DFT results

| Formula | Case | Functional | on-site IFC of Ta (softest axis) [eV/Å²] | on-site IFC of Ta (intermediate axis) [eV/Å²] | Largest eigenvalue of the on-site force-constant matrix of Ta [eV/Å²] |
|---|---|---|---|---|---|
| bixbyite In2O3 | Ta_In, In(C2) site, q = +2 | DFT-PBEsol | 27.4 | 29.9 | 31.5 |